* tetragonal TaNi2 (I4/mmm, no. 139), r2SCAN structure: LAK + Boltzmann transport with a constant mean free path (remark: the same calculation in r2SCAN missed its lab check; the lattice has imaginary phonons at 295 K in one or more functionals) effective carrier density derived from the magnitude of the averaged Hall coefficient at 295 K 6.19 ×10²² cm⁻³, 295 K Hall mobility per nm of MFP 0.716 cm²/(V s)
* orthorhombic copper disulfide (Pnnm, no. 58), r2SCAN structure, axes c < a < b: HSE06 + Boltzmann transport with a constant mean free path (remark: the same calculation in r2SCAN missed its lab check) effective carrier density derived from the magnitude of the averaged Hall coefficient at 295 K 3.59 ×10²² cm⁻³, 295 K Hall mobility per nm of MFP 1.43 cm²/(V s)
* B11 TiAu (P4/nmm, no. 129), r2SCAN structure: r2SCAN + Boltzmann transport with a constant mean free path (remark: this method missed its lab check; so anisotropic that a polycrystal's value can lie far from the mean) effective carrier density derived from the magnitude of the averaged Hall coefficient at 295 K 8.37 ×10²² cm⁻³, 295 K Hall mobility per nm of MFP 0.533 cm²/(V s)
* tetragonal LaOsSi3 (I4mm, no. 107), r2SCAN structure: LAK + Boltzmann transport with a constant mean free path (remark: the same calculation in r2SCAN missed its lab check) effective carrier density derived from the magnitude of the averaged Hall coefficient at 295 K 4.15 ×10²² cm⁻³, 295 K Hall mobility per nm of MFP 0.856 cm²/(V s)
* LaPdCd (P-62m), r2SCAN structure: HSE06 + Boltzmann transport with a constant mean free path (remark: the same calculation in r2SCAN missed its lab check) effective carrier density derived from the magnitude of the averaged Hall coefficient at 295 K 4.66 ×10²² cm⁻³, 295 K Hall mobility per nm of MFP 0.720 cm²/(V s)
* monoclinic Mo2As3 (C2/m, no. 12), r2SCAN structure, axes b < c < a: PBEsol + Boltzmann transport with a constant mean free path (remark: the same calculation in r2SCAN missed its lab check; so anisotropic that a polycrystal's value can lie far from the mean) effective carrier density derived from the magnitude of the averaged Hall coefficient at 295 K 1.97 ×10²² cm⁻³, 295 K Hall mobility per nm of MFP 1.01 cm²/(V s)
* hexagonal BaPtSb (P-6m2, no. 187), r2SCAN structure: LAK + Boltzmann transport with a constant mean free path (remark: the same calculation in r2SCAN missed its lab check; without dispersion, so weakly bound layers or chains may lie too far apart; so anisotropic that a polycrystal's value can lie far from the mean) effective carrier density derived from the magnitude of the averaged Hall coefficient at 295 K 0.933 ×10²² cm⁻³, 295 K Hall mobility per nm of MFP 3.67 cm²/(V s)
* hexagonal LaMgCu2 (P63/mmc, no. 194), r2SCAN structure: PBEsol + Boltzmann transport with a constant mean free path (remark: the same calculation in r2SCAN missed its lab check; so anisotropic that a polycrystal's value can lie far from the mean) effective carrier density derived from the magnitude of the averaged Hall coefficient at 295 K 3.30 ×10²² cm⁻³, 295 K Hall mobility per nm of MFP 1.49 cm²/(V s)
* hexagonal KAu5 (P6/mmm, no. 191), r2SCAN structure: r2SCAN + Boltzmann transport with a constant mean free path (remark: this method missed its lab check) effective carrier density derived from the magnitude of the averaged Hall coefficient at 295 K 2.11 ×10²² cm⁻³, 295 K Hall mobility per nm of MFP 1.71 cm²/(V s)
* Nb5N6 (P63/mcm), r2SCAN structure: LAK + Boltzmann transport with a constant mean free path (remark: the same calculation in r2SCAN missed its lab check) effective carrier density derived from the magnitude of the averaged Hall coefficient at 295 K 1.74 ×10²² cm⁻³, 295 K Hall mobility per nm of MFP 1.94 cm²/(V s)
* A15 V3Sb, r2SCAN structure: HSE06 + Boltzmann transport with a constant mean free path (remark: the same calculation in r2SCAN missed its lab check; this method found a gap on its coarse mesh, which may be false) effective carrier density derived from the magnitude of the averaged Hall coefficient at 295 K 0.513 ×10²² cm⁻³, 295 K Hall mobility per nm of MFP 2.61 cm²/(V s)
* orthorhombic LaRhIn2 (Cmcm, no. 63), r2SCAN structure, axes a < c < b: HSE06 + Boltzmann transport with a constant mean free path (remark: the same calculation in r2SCAN missed its lab check) effective carrier density derived from the magnitude of the averaged Hall coefficient at 295 K 4.24 ×10²² cm⁻³, 295 K Hall mobility per nm of MFP 0.720 cm²/(V s)